First-principles data

With r²SCAN+rVV10, we obtain for NaWOF2 in Pna21 an energy of formation of -2.1 eV/atom.

Calculations on Na2VO3 in Pnma with r²SCAN+U yield an energy of formation of -2.3 eV/atom.

Calculations on Sr3Cu2Zn2P4 in P-3m1 with r²SCAN+rVV10 yield an energy of formation of -0.9 eV/atom.

Calculations on BaMnSi2O6 in P21 with r²SCAN+U yield an energy of formation of -2.9 eV/atom.

With r2SCAN, we obtain for SrY2Sc2O7 in I4/mmm an energy of formation of -3.6 eV/atom.

With r2SCAN, we obtain for CaIr2Zn2 in P4/nmm an energy of formation of -0.2 eV/atom.

Calculations on Cs2AgTaS4 in C2 with HSEsol yield an energy of formation of -1.2 eV/atom.

With r²SCAN+U, we obtain for K2CaCoF6 in P4/mmm an energy of formation of -3.2 eV/atom.

With r2SCAN, we obtain for Ra2RuH6 in Fm-3m an energy of formation of -0.6 eV/atom.

Calculations on BaRh4B4 in P42/n with PBE yield an energy of formation of -0.4 eV/atom.

With r2SCAN, we obtain for Tm6AuBi2 in P-62m an energy of formation of -0.7 eV/atom.

Calculations on Na2(OH)2·H2O in Amm2 with r²SCAN+D3 yield an energy of formation of -1.3 eV/atom.

Calculations on cubic perovskite AgNiF3 with r2SCAN yield an energy of formation of -1.8 eV/atom.

Calculations on NaPbAsTe3 in Cm with r²SCAN+rVV10 yield an energy of formation of -0.4 eV/atom.

Calculations on K2Cu3P2 in R-3m with HSE06 yield an energy of formation of -0.2 eV/atom.

With PBE, we obtain for DyIr2Si in I41/amd an energy of formation of -1.0 eV/atom.

With r²SCAN+U, we obtain for FeTiO3 (iron(II) titanate) in P1 an energy of formation of -2.6 eV/atom. Experiment gives FeTiO3 (R-3) a formation enthalpy of -1246.4 kJ/mol (298 K).

With r²SCAN+rVV10, we obtain for Os3C4O4Br8 in P1 an energy of formation of -0.6 eV/atom.

Calculations on Co7NiCu2 in R-3m with r2SCAN yield an energy of formation of 0.0 eV/atom.

Calculations on Zr2Nb7Se in P4/mmm with r²SCAN+rVV10 yield an energy of formation of -0.2 eV/atom.

Calculations on Ni5Te2O12 in R3 with r²SCAN+U yield an energy of formation of -1.1 eV/atom.

Calculations on MnCl2 in I-42d with r2SCAN yield an energy of formation of -1.6 eV/atom. Experimentally, MnCl2 (R-3m) has a formation enthalpy of -481.3 kJ/mol (298 K).

With r²SCAN+rVV10, we obtain for Sr2Bi5O8Cl3 in P4mm an energy of formation of -1.9 eV/atom.

Calculations on Ba2SrSnN in P4/mmm with PBEsol yield an energy of formation of -0.6 eV/atom.

With r2SCAN, we obtain for wolframite-type scandium niobate in P2/c an energy of formation of -3.4 eV/atom.

Calculations on PbF2 in P4/nmm with vdW-DF-cx yield an energy of formation of -2.4 eV/atom. In experiments on PbF2 (phase not stated), the formation enthalpy is -156 kcal/mol, or -2.25 eV/atom.

Calculations on BeAl2S4 in I-4 with r2SCAN yield an energy of formation of -1.2 eV/atom.

With r2SCAN, we obtain for CuFe3O6 in Pc an energy of formation of -1.4 eV/atom.

With r2SCAN, we obtain for YPtGa2 in P63/mmc an energy of formation of -1.0 eV/atom.

With r²SCAN+rVV10, we obtain for Al2Se3 in Cc an energy of formation of -1.0 eV/atom. When Al2Se3 (Cc) is measured, the formation enthalpy is -566.9 kJ/mol (monoclinic, 298.15 K).

Calculations on Pt2Sn4Bi3 in R-3m with r2SCAN yield an energy of formation of -0.2 eV/atom.

With PBE, we obtain for Ti6InSb in Pm-3 an energy of formation of -0.3 eV/atom.